orthorhombic Sc2Al3 (Fdd2, orthorhombic) by r2SCAN meta-GGA => shear modulus of elasticity 49 GPa, elastic modulus (E) 122 GPa
rhombohedral Hf2SiSe2 (R-3m, rhombohedral) by r2SCAN+rVV10 => shear modulus of elasticity 29 GPa, elastic modulus (E) 72 GPa
tetragonal YNiRuGe2 (I-4m2, tetragonal) by r2SCAN meta-GGA => shear modulus of elasticity 72 GPa, elastic modulus (E) 184 GPa
monoclinic Co23Rh24PdAs24 (Pm, monoclinic) by r2SCAN meta-GGA => shear modulus of elasticity 60 GPa, elastic modulus (E) 165 GPa
monoclinic BaAs2S4 (P2_1/c, monoclinic) by r2SCAN+rVV10 => shear modulus of elasticity 18 GPa, elastic modulus (E) 45 GPa
BaScO3 (Pm-3m) by r2SCAN meta-GGA => shear modulus of elasticity 49 GPa, elastic modulus (E) 131 GPa
cubic Hg2Ru2O7 (Fd-3m, cubic) by r2SCAN+rVV10 => shear modulus of elasticity 84 GPa, elastic modulus (E) 220 GPa
rhombohedral BaAg4As2 (R-3m, rhombohedral) by r2SCAN meta-GGA => shear modulus of elasticity 18 GPa, elastic modulus (E) 50 GPa
monoclinic Li3CrV2O6 (C2/m, monoclinic) by r2SCAN+U+rVV10 => shear modulus of elasticity 84 GPa, elastic modulus (E) 209 GPa
monoclinic Sc3Hf4N8 (C2/m, monoclinic) by r2SCAN+rVV10 => shear modulus of elasticity 172 GPa, elastic modulus (E) 410 GPa
orthorhombic NdMg4Ga2 (Cmmm, orthorhombic) by r2SCAN meta-GGA => shear modulus of elasticity 35 GPa, elastic modulus (E) 86 GPa
tetragonal Ti5Se4 (I4/m, tetragonal) by r2SCAN meta-GGA => shear modulus of elasticity 41 GPa, elastic modulus (E) 100 GPa